First-principles data

[r2SCAN, on the structure from HSEsol, of the electrons alone, at long wavelengths] Zr4TaN7 (C2, monoclinic): refractive index n (r2SCAN) = 3.355, optical birefringence from the r2SCAN functional = 0.430